alpha-magnesium sulfate / G0W0@r²SCAN / lowest direct QP gap from one-shot GW starting from r2SCAN: 9.80 eV / difference between the direct and fundamental band gaps (G0W0 from r2SCAN): 0.07 eV
CaCl6Ni2 (space group No. 70) / r²SCAN+U / density: 3.05 g/cc / E_hull (compound itself excluded from the hull): 57 meV atom⁻¹
BiO6Pd2Zn (space group No. 66) / r²SCAN+rVV10 / shear elastic modulus: 67 GPa / Young's modulus (Y): 179 GPa
B2Fe4MnSi (space group No. 140) / r²SCAN / density: 6.90 g/cc / E_hull (compound itself excluded from the hull): 31 meV atom⁻¹ / atomization energy per atom: 5.15 eV per atom / density of states at the Fermi level: 0.49 per eV per atom